Calculated properties

| crystal | space group | system | method | remark | result |
|---|---|---|---|---|---|
| lanthanum copper sulfide LaCuS$_2$ | P2$_1$/c | Cu self-interstitial | DD-RSH-CAM | - | (+/0) CTL above the VBM 2.44 eV; donor ionization energy (+/0) 0.02 eV |
| silver magnesium tin sulfide Ag$_2$MgSnS$_4$ | P$\bar{4}$2m | Mg-on-Ag antisite defect, in the growth limit that most favours this defect | r²SCAN with HSE06 band edges | further charges may be stable | formation energy with the Fermi level at midgap 0.27 eV |
| SrAl$_4$O$_7$ (strontium dialuminate) | Pmn2$_1$ | (210) facet, O-terminated, with Al beneath, from the bulk band edges | r2SCAN | - | conduction band minimum below the vacuum level 4.3 eV |
| CuAlTeS | Cc | (11-1) surface, ending in Cu over S and Cu, from the bulk band edges | HSE06 | - | ionization potential 5.7 eV |
| barium gallium selenide BaGa$_2$Se$_4$ | Cccm | Se-on-Ga antisite defect | r²SCAN+rVV10 with HSE06 band edges | - | 300 K emission peak width (FWHM) for capture of a VBM hole by the -1 charge state 0.37 eV |
| chalcopyrite MgSnAs2 | I-42d | Sn on Mg's site | r²SCAN+rVV10 with HSE06 band edges | - | no. of unpaired e⁻ (charge +2) 0.00; no. of unpaired e⁻ (charge +1) 1; no. of unpaired e⁻ (charge 0) 0.00 |
| In(SeH)Se | Pc | - | r²SCAN+rVV10 | - | cell volume per atom 24 A^3/atom |
| RhAsCl$_2$ | P3m1 | - | r²SCAN+rVV10 | - | relaxation strain of the exfoliated layer 0.0 %; layer-to-layer distance in the crystal 7.64 angstrom; closest interlayer contact distance 3.56 angstrom |
| magnesium zinc selenide MgZn$_3$Se$_4$ | P$\bar{4}$3m | Mg vacancy, in the growth limit that most favours this defect | r²SCAN with HSE06 band edges | further charges may be stable | defect formation energy ΔH$_D$,q (q = +4, E$_F$ = E$_V$) 1.80 eV; defect formation energy ΔH$_D$,q (q = +3, E$_F$ = E$_V$) 1.22 eV; defect formation energy ΔH$_D$,q (q = +2, E$_F$ = E$_V$) 1.21 eV; defect formation energy ΔH$_D$,q (q = 0, E$_F$ = E$_V$) 2.25 eV; defect formation energy ΔH$_D$,q (q = -1, E$_F$ = E$_V$) 2.67 eV; defect formation energy ΔH$_D$,q (q = -2, E$_F$ = E$_V$) 3.94 eV |
| intermetallic Cu$_7$Al | Fm$\bar{3}$m | (111) facet, Cu$_3$Al-terminated, with 4 Cu beneath and, on the other side, terminated by 4 Cu, with Cu$_3$Al beneath | r2SCAN | - | mean E$_{surf}$ 1.54 J m⁻²; azimuthally averaged mean surface stress (tensile > 0) 2.1 N/m |
| HgCdTe2 | P-4m2 | Te on Hg's site, in the growth that favours it most | r²SCAN+rVV10 with HSE06 band edges | further charges may be stable | defect formation energy ΔH$_D$,q (q = +2, E$_F$ = E$_V$) 0.99 eV; defect formation energy ΔH$_D$,q (q = +1, E$_F$ = E$_V$) 1.09 eV; defect formation energy ΔH$_D$,q (q = 0, E$_F$ = E$_V$) 1.39 eV |
| Cs$_3$AlGe$_2$O$_7$ | C2/c | (010) facet, terminated by 2 Cs, with O beneath | r2SCAN | - | surface energy 0.2 J m⁻² |
| Li$_4$SeO$_5$ | C2/c | Li self-interstitial | r²SCAN with HSE06 band edges | further charges may be stable | 300 K emission peak width (FWHM) for capture of a VBM hole by the 0 charge state 0.91 eV |
| 2H-molybdenum disulphide | - | Cl substituting for S neighboring Re substituting for Mo | HSE06 | at or just beyond a band edge in HSE06 | acceptor ionization energy (0/-) 1.46 eV; (0/-) CTL below the CBM -0.02 eV |
| Si2BAs | I-42d | (101) surface, ending in half a plane of Si over As | r2SCAN | - | surface energy 1.5 J m⁻² |
| pirquitasite (silver zinc tin sulfide) | I$\bar{4}$ | Ag vacancy, on the 2c site with fractional coordinates (0, 0.5, 0.25) | DD-RSH-CAM | further charges may be stable | (+/-) CTL above the VBM 0.40 eV; (+/-) CTL below the CBM 1.73 eV |
| bismuth indium selenide BiInSe$_3$ | Cmc2$_1$ | Bi vacancy | r²SCAN+rVV10 with HSE06 band edges | further charges may be stable | (+/3-) CTL above the VBM 0.67 eV; (+/3-) CTL below the CBM 0.81 eV |
| α-aluminum oxide | R$\bar{3}$c | Ca substituting for Al neighboring N substituting for O | HSE06 | the host may rearrange around Ca_Al–N_O(+2) | metastable (3+/2+) CTL above the VBM 0.22 eV; metastable (3+/2+) CTL below the CBM 7.89 eV; metastable (2+/+) CTL above the VBM 2.53 eV; metastable (2+/+) CTL below the CBM 5.57 eV |
| BaPt4As6 | C2/c | (001) surface, ending in half a plane of BaPt2 over As, from the bulk band edges | r2SCAN | - | ionization potential 3.9 eV |
| monoclinic zirconium dioxide | P2$_1$/c | Al substituting for Zr neighboring Ca substituting for Zr | HSE06 | the host may rearrange around Al_Zr–Ca_Zr(-1) | metastable (-/2-) CTL above the VBM 2.10 eV; metastable (-/2-) CTL below the CBM 3.11 eV |
| bismuth magnesium oxide Bi$_2$MgO$_4$ | C2/m | Li substituting for Mg | DD-RSH-CAM | - | (+/-) CTL above the VBM 1.07 eV; (+/-) CTL below the CBM 2.99 eV |
| lanthanum bismuth oxide LaBiO$_4$ | C2/c | Fe substituting for Bi, chemical potentials set by the host's decomposition products | r²SCAN with HSE06 band edges | further charges may be stable | defect formation energy ΔH$_D$,q (q = -3, E$_F$ = E$_V$) 8.42 eV |
| SrC$_2$O$_2$N$_2$ (strontium cyanate) | R3c | N-on-O antisite defect, at (0.14, 0.43, 0.81) on the 18b Wyckoff position | r²SCAN with HSE06 band edges | - | no. of unpaired e⁻ (charge +1) 2; no. of unpaired e⁻ (charge 0) 1; no. of unpaired e⁻ (charge -1) 0.00 |
| Ti$_{1.5}$Cr$_{0.5}$AlC | P6$_3$/mmc | random solid solution | r2SCAN | - | enthalpy of mixing 19.3 meV atom⁻¹; alloy interaction parameter 0.206 eV per shared site; ρ$_{calc}$ 4.32 g/cm3; (V − V$_{Vegard}$)/V$_{Vegard}$ -0.3 % |